Crystal, Symmetry, Case, Functional, Shear modulus [GPa], Young's modulus [GPa]
Ti15VO24, P1, -, DFT (r2SCAN), 96, 254
TiV3, P4/nmm, -, revTPSS, 27, 78
ThRu2B2, Fddd, -, DFT (r2SCAN), 60, 164
beta-cadmium diphosphide, -, -, DFT (r2SCAN), 30, 78
Gd3BiO3, C2/m, -, DFT (r2SCAN), 44, 114
chromium gallium carbide, P63/mmc, -, DFT (r2SCAN), 95, 234
YAl3N4, Cm, -, DFT (r2SCAN), 64, 171
CdAl4P4Se, R3m, -, DFT (r2SCAN), 41, 106
ordered Hf0.75Zr0.25O2, I-42m, -, r2SCAN+rVV10, 74, 198
CeThN2, R-3m, spin-restricted, DFT (r2SCAN), 87.5, 223
ordered AuI1.5Br0.5, P-1, -, r2SCAN+rVV10, 5, 13
Sc2Tc3Fe, P63/mmc, -, DFT (r2SCAN), 55, 149
La2NCl, R-3m, -, DFT (r2SCAN), 39, 99
Mg2TeO5, Cmcm, -, DFT (r2SCAN), 67, 172
calcium monoaluminate, P21/m, -, DFT (r2SCAN), 83, 212
FeIr7, Fm-3m, -, DFT (r2SCAN), 210, 525
MoRu2, Cmcm, -, DFT (r2SCAN), 149, 385
Si3As4, I-42m, -, DFT (r2SCAN), 44, 106
disodium trititanate, P21/m, -, DFT (r2SCAN), 46, 121
CuGaTeS, Cc, -, r2SCAN+rVV10, 33, 86
Zr3N, R-3c, -, DFT (r2SCAN), 69, 178
ScFeSi2, Cmce, -, DFT (r2SCAN), 100, 242
Sr2BeN2, C2/m, -, DFT (r2SCAN), 29, 74
YTiSi, F-43m, -, DFT (r2SCAN), 34, 88